Simulation summary

| formula | symmetry | case | functional | result |
|---|---|---|---|---|
| Cu3TiO4 | P2/m, #10 | under 3 GPa pressure | r2SCAN | net magnetization 0.12 μB/atom |
| AlGa3In2N6 | Cm, #8 | +3% (001) biaxial strain | revTPSS | electron band mass 0.10 m_0 |